Computed values

BaBiCu(11-20) surface (P-6m2), thickness t = 11.6 Å
functional: v2-sregTM
E$_{vac}$ − E$_{CBM}$: 3.2 eV